First-principles data

Crystal & Symmetry & System & Functional & Remark & Result \\
\hline
Fe4GaAl3 & Pmmm & - & DFT-PBEsol & - & lattice parameter a 2.854 angstrom; unit cell dimension b 4.020 angstrom; cell parameter along the c axis 8.046 angstrom \\
tetragonal ordered Ba$_{0.25}$Sr$_{0.75}$S & P4/mmm & neutral vacancy on the strontium sublattice (site 2 of 2), 32-atom host supercell, chemical potentials taken from the elemental phases & DFT-r2SCAN & - & E$_f$ 8.02 eV \\
1T-NbSe2 & P-3m1 & Ni substituting for Nb, 1 in 9 & PET-OMat-S (machine-learned potential) & doubtful: it includes the strain energy of another functional's geometry & ΔE$_{sub}$ 2.27 eV \\
monoclinic Sn$_3$O$_4$ & P2$_1$/c & 2D sheet, 1L & r2SCAN+rVV10 & - & hole effective mass m$_h$* harmonically averaged over directions 1.531 m_0 \\
RuRh2Co2Al5 & Cm & (010) surface, 4.1 Å film & DFT-r2SCAN & - & work function φ 4.68 eV \\
tetragonal Pd$_3$Ge & I4/mcm & neutral vacancy on the germanium sublattice, periodic cell with 32 atoms & DFT-r2SCAN & - & average outward breathing displacement of the defect's nearest neighbours 0.003 angstrom; max. displacement of host atoms 0.112 angstrom \\
tetragonal BaPbTaNbO$_6$ & I4/mmm & - & DFT-r2SCAN & - & volume 13.6 Å³/atom \\
AgGa2AsTe2 & I-4m2 & - & DFT-r2SCAN & - & Voigt–Reuss–Hill shear modulus 21.88 GPa; aggregate Young's modulus Y (VRH) 57.76 GPa; ν$_H$ 0.320; isotropic aggregate V$_P$ 3.795 km/s; polycrystalline shear wave velocity 1.954 km/s; Θ$_D$ (elastic) 214.8 K \\